Computed values

[RPBE//rev-vdW-DF2] an adlayer of NH3 on Ir(111), 1.03 nm² cell: mean adsorption energy per adsorbate (negative if bound) (1.0 per nm²) = -0.74 eV, mean adsorption energy per adsorbate (negative if bound) (1.9 per nm²) = -0.63 eV, mean adsorption energy per adsorbate (negative if bound) (2.9 per nm²) = -0.53 eV, mean adsorption energy per adsorbate (negative if bound) (3.9 per nm²) = -0.46 eV, mean adsorption energy per adsorbate (negative if bound) (4.8 per nm²) = -0.28 eV, mean adsorption energy per adsorbate (negative if bound) (5.8 per nm²) = -0.18 eV
[optB88-vdW//rev-vdW-DF2] an adlayer of NO on Si-terminated C49-TiSi2(021) (axes a < c < b), 1.36 nm² cell (remark: not checked against measurements; the surface itself rearranges; at best metastable in rev-vdW-DF2): mean adsorption energy per adsorbate (negative if bound) (0.7 per nm²) = -2.81 eV, mean adsorption energy per adsorbate (negative if bound) (7.4 per nm²) = -2.41 eV, mean adsorption energy per adsorbate (negative if bound) (8.8 per nm²) = -2.32 eV
[RPBE//rev-vdW-DF2] surface-bound CH3 on the mixed Co/Si-terminated (110) plane of CoSi2, supercell area of 1.21 nm² (remark: not checked against measurements): mean adsorption energy per adsorbate (negative if bound) (11.5 per nm²) = -0.98 eV
[RPBE//rev-vdW-DF2] an adlayer of CH3 on Mo(110), 1.12 nm² cell: mean adsorption energy per adsorbate (negative if bound) (0.9 per nm²) = -2.04 eV, mean adsorption energy per adsorbate (negative if bound) (3.6 per nm²) = -2.05 eV, mean adsorption energy per adsorbate (negative if bound) (5.3 per nm²) = -1.94 eV, mean adsorption energy per adsorbate (negative if bound) (7.1 per nm²) = -1.78 eV, mean adsorption energy per adsorbate (negative if bound) (8.9 per nm²) = -1.56 eV, mean adsorption energy per adsorbate (negative if bound) (9.8 per nm²) = -1.41 eV